Relaxed structures from a DFT study of these cases:
- bulk polar (Pca21) Hf0.5Zr0.5O2; ordered alloy, stress-free
- bulk fcc Rh; stress-free
- a shorted capacitor of polar (Pca21) Hf0.5Zr0.5O2 (111) between Rh(111) electrodes; 10 cation planes thick, ordered alloy, fcc Rh strained to fit the film, abrupt single-domain model

They can include metastable forms, forms that only their symmetry keeps from distorting, and reference structures, such as a clean host or a free molecule. Many lattices were held, and may come from another functional. Learned potentials proposed many of the starting structures, and made any amorphous part.

A periodic stack of film and electrode (20 Hf, 80 O, 35 Rh and 20 Zr atoms), relaxed in r2SCAN+rVV10 with its third lattice vector free:
155
Lattice="-3.4862 6.227 0 -7.2698 0 0 -1.7681 -0.4566 40.8087" pbc="T T T"
Hf -8.903 3.235 0.143
O -3.468 2.008 0.481
O -8.982 5.377 0.918
O -6.9 2.943 0.957
O -0.587 0.393 1.706
O -4.559 3.751 1.924
O -3.286 0.006 2.067
O -9.091 3.204 2.251
Hf -3.514 2.048 2.737
O -5.433 1.168 2.774
Zr -7.241 2.098 2.875
Zr -8.633 5.277 2.984
Hf -5.124 5.348 3.065
O -6.901 4.116 3.496
O -1.716 1.213 3.8
O -3.183 5.1 3.873
O -4.059 2.532 4.631
O -8.039 5.844 4.957
O -6.79 2.123 5.063
O -5.311 5.329 5.201
O -8.924 3.298 5.679
Hf -6.975 4.146 5.721
Zr -3.465 4.217 5.826
Zr -1.368 1.169 5.906
Hf -5.123 1.253 6.013
O -6.908 0.004 6.44
O -3.177 1.013 6.827
O -5.185 3.337 6.756
O -7.538 4.637 7.604
O -8.045 1.738 7.893
O -3.002 4.24 8.009
O -5.312 1.222 8.142
O -5.14 5.415 8.633
Hf -6.978 0.041 8.663
Zr -3.463 0.113 8.774
Zr -4.852 3.29 8.867
Hf -8.607 3.369 8.967
O -3.126 2.124 9.395
O -8.674 5.461 9.706
O -6.662 3.12 9.78
O -7.54 0.531 10.55
O -4.26 3.857 10.845
O -3.002 0.132 10.958
O -8.798 3.342 11.096
O -5.139 1.307 11.585
Hf -3.194 2.159 11.616
Zr -6.951 2.229 11.726
Zr -8.337 5.408 11.816
Hf -4.823 5.489 11.917
O -6.61 4.243 12.345
O -1.406 1.351 12.657
O -10.147 5.243 12.731
O -3.757 2.652 13.501
O -7.744 5.978 13.795
O -6.488 2.25 13.909
O -5.013 5.462 14.047
O -8.624 3.427 14.534
Hf -6.679 4.279 14.566
Zr -3.165 4.348 14.677
Zr -8.337 1.301 14.767
Hf -4.823 1.382 14.867
O -6.61 0.135 15.297
O -4.891 3.471 15.608
O -2.877 1.138 15.681
O -7.243 4.772 16.45
O -7.744 1.87 16.746
O -9.974 4.369 16.858
O -5.013 1.355 16.997
Hf -6.679 0.17 17.514
O -4.84 5.547 17.482
Zr -3.166 0.242 17.624
Zr -4.553 3.42 17.719
Hf -8.309 3.501 17.819
O -2.824 2.256 18.248
O -6.364 3.263 18.632
O -8.38 5.59 18.553
O -7.246 0.665 19.402
O -3.952 3.999 19.694
O -2.702 0.26 19.8
O -8.5 3.473 19.951
O -4.84 1.45 20.396
Hf -2.899 2.287 20.465
Zr -6.654 2.357 20.578
Zr -8.041 5.549 20.659
Hf -4.525 5.626 20.763
O -6.307 4.373 21.193
O -8.389 1.481 21.513
O -9.847 5.393 21.589
O -3.486 2.796 22.35
O -3.925 -0.066 22.592
O -6.183 2.35 22.746
O -4.704 5.6 22.906
O -8.328 3.556 23.352
Hf -6.385 4.409 23.382
Zr -10.157 4.46 23.512
Zr -8.027 1.427 23.616
Hf -4.505 1.502 23.746
O -6.263 0.253 24.182
O -4.648 3.607 24.471
O -2.557 1.357 24.56
O -7.067 5.069 25.149
O -7.317 2.065 25.549
O -9.74 4.451 25.663
O -4.682 1.533 25.92
Hf -6.384 0.306 26.346
O -11.764 5.79 26.257
Zr -2.893 0.305 26.514
Zr -4.211 3.547 26.565
Hf -8.031 3.637 26.558
O -9.672 2.383 27.116
O -6.109 3.956 27.229
O -8.198 5.655 27.275
Rh -9.057 2.73 29.129
Rh -6.997 0.977 29.189
Rh -6.362 3.66 29.229
Rh -11.052 4.576 29.245
Rh -2.312 0.123 29.315
Rh -4.367 1.89 29.286
Rh -8.447 5.468 29.266
Rh -7.489 2.501 31.324
Rh -8.035 -0.164 31.439
Rh -5.46 0.711 31.393
Rh -2.816 1.611 31.43
Rh -4.844 3.389 31.413
Rh -9.497 4.261 31.36
Rh -6.892 5.151 31.387
Rh -7.961 3.992 33.538
Rh -3.886 0.435 33.557
Rh -8.55 1.311 33.576
Rh -5.925 2.222 33.563
Rh -10.579 3.096 33.585
Rh -5.346 4.869 33.582
Rh -9.984 5.77 33.567
Rh -6.977 1.042 35.677
Rh -9.039 2.796 35.728
Rh -6.395 3.72 35.738
Rh -8.437 5.475 35.724
Rh -2.327 0.128 35.781
Rh -4.345 1.939 35.763
Rh -11.056 4.605 35.774
Rh -5.428 0.765 37.83
Rh -7.429 2.545 37.817
Rh -9.501 4.295 37.821
Rh -7.978 -0.063 37.929
Rh -2.822 1.596 37.904
Rh -4.882 3.434 37.939
Rh -6.92 5.171 37.937
O -9.525 3.999 39.776
O -2.821 1.153 39.932
O -7.36 0.618 40.026
O -5.019 3.736 40.033
O -7.197 4.87 40.405
Hf -5.264 5.734 40.647
Zr -6.928 2.724 40.696
Zr -9.071 5.753 40.751
